Within RPBE at r²SCAN's lattice, a carbon substitutional on oxygen (C_O) in monoclinic hafnium oxide [P21/c] (charge +3, at a 3-fold site of O, C1 symmetry, local vibrational mode: the highest of 2) (remark: its lab check passed, but had no case like this) is found to have an ω_harm of 1012 cm⁻¹.